Within r2SCAN, SnRuIrO₆ (P4₂nm) is found to have an occupation n_5d per Ir atom of 6.7, an occupied Ir 5d band center relative to the valence band maximum of -3.59 eV, an occupation n_2p per O atom of 4.9 and an occupied O 2p band center relative to the valence band maximum of -4.77 eV.
Within r2SCAN, Dy₂Ni₁₂P₇ (P-6) is found to have an occupation n_5d per Dy atom of 2.5, an occupied Dy 5d band center relative to the Fermi level of -3.69 eV, an occupation n_3d per Ni atom of 8.8, an occupied Ni 3d band center relative to the Fermi level of -2.47 eV, an occupation n_3p per P atom of 3.8 and an occupied P 3p band center relative to the Fermi level of -5.40 eV.
Within r2SCAN, Ba₃LaRh₂O₉ (P-3m1) is found to have an occupation n_4d per Rh atom of 6.8, an occupied Rh 4d band center relative to the Fermi level of -4.02 eV, an occupation n_2p per O atom of 4.9 and an occupied O 2p band center relative to the Fermi level of -3.00 eV.
CaNb4Se8 (C2/m) was studied in r2SCAN, where its occupation n_4d per Nb atom equals 4.0, its occupied Nb 4d band center relative to the Fermi level equals -2.72 eV, its occupation n_4p per Se atom equals 4.5 and its occupied Se 4p band center relative to the Fermi level equals -3.05 eV.
Within r2SCAN, ThCr2Si2-type RbCo₂Se₂ is found to have an occupation n_4p per Rb atom of 6.0, an occupied Rb 4p band center relative to the valence band maximum of -12.39 eV, an occupation n_3d per Co atom of 7.7, an occupied Co 3d band center relative to the valence band maximum of -2.64 eV, an occupation n_4p per Se atom of 4.9 and an occupied Se 4p band center relative to the valence band maximum of -4.13 eV.
Li₂VPN₄ (I-4) was studied in r2SCAN, where its occupation n_3d per V atom equals 3.2, its occupied V 3d band center relative to the valence band maximum equals -3.00 eV, its occupation n_3p per P atom equals 1.1, its occupied P 3p band center relative to the valence band maximum equals -4.93 eV, its occupation n_2p per N atom equals 4.3 and its occupied N 2p band center relative to the valence band maximum equals -2.51 eV.
Within r2SCAN, La2PdSn3 (Pmm2) is found to have an occupation n_5d per La atom of 2.1, an occupied La 5d band center relative to the Fermi level of -2.16 eV, an occupation n_4f per La atom of 0.2, an occupied La 4f band center relative to the Fermi level of -1.57 eV, an occupation n_4d per Pd atom of 9.3 and an occupied Pd 4d band center relative to the Fermi level of -3.25 eV.
Within r2SCAN, CrPd₈Pt₂ (C2/m) is found to have an occupation n_3d per Cr atom of 4.7, an occupied Cr 3d band center relative to the Fermi level of -2.01 eV, an occupation n_4d per Pd atom of 9.3, an occupied Pd 4d band center relative to the Fermi level of -2.75 eV, an occupation n_5d per Pt atom of 8.9 and an occupied Pt 5d band center relative to the Fermi level of -3.06 eV.